DFT results

monoclinic HfO₂ (space group P2₁/c), defect pair of substitutional Sn on the Hf site and substitutional In on the Hf site, charge 0, spin 1/2, about C1 symmetry, nucleus: Hf with 7 O at 2.03 to 2.21 Å, 2.14 Å from the atom with the most spin; HSE06 (remark: a lower, rearranged state exists); N↑ − N↓ in the atom's Voronoi cell -0.013 electrons; site-projected net spin of s character (PAW sphere) -0.001 electrons; Np↑ − Np↓ in the atom's PAW sphere -0.001 electrons; d contribution to the site's PAW-sphere spin magnetisation -0.014 electrons
4H-CSi, defect pair of a vacancy on the Si sublattice and substitutional S on the C site, 4H polytype, charge -1, spin 1/2, on the hexagonal site of C and the quasi-cubic site of Si, about C1 symmetry, nucleus: Si with 4 C at 1.84 to 1.89 Å, 1.84 Å from the atom with the most spin; HSE06; N↑ − N↓ in the atom's Voronoi cell 0.008 electrons; site-projected net spin of s character (PAW sphere) -0.004 electrons; Np↑ − Np↓ in the atom's PAW sphere -0.009 electrons; d contribution to the site's PAW-sphere spin magnetisation 0.011 electrons
monoclinic O₂Zr, substitutional Nb on the Zr site, charge -1, spin 1, about C1 symmetry, nucleus: Zr with 7 O at 2.05 to 2.29 Å, 3.43 Å from the atom with the most spin; DD-PBE0 on HSE06 geometries; N↑ − N↓ in the atom's Voronoi cell 0.013 electrons
Si, defect pair of Te on a lattice site and Bi on a lattice site, charge 0, spin 1/2, about C3v symmetry, nucleus: Bi with 3 Si at 2.62 to 2.63 Å and 1 Te at 3.21 Å, part of the defect, 3.99 Å from the atom with the most spin; r2SCAN on HSE06 geometries (remark: probably depends on the cell's size); N↑ − N↓ in the atom's Voronoi cell 0.010 electrons